Simulation summary

DFT (r2SCAN) predicts that Ti5Co3 (space group No. 123) has a volume of 14.2 Å³/atom.

DFT (r2SCAN) gives CoRuAl2 (space group No. 225) a nearest neighbours (Co–Al) of 2.53 Å and a nearest neighbours (Ru–Al) of 2.53 Å.

r2SCAN+rVV10 predicts that BaCaPBr (space group No. 160) has a volume of 31.5 Å³/atom.

DFT (r2SCAN) gives CrFe4Pd15 (space group No. 123) a field gradient Vzz (Cr) of -1.26 ×10²¹ V/m², a field gradient's asymmetry (Cr) of 0.00, a quadrupole coupling size (Cr) of 4.57 MHz and a highest NQR line (Cr) of 2.29 MHz.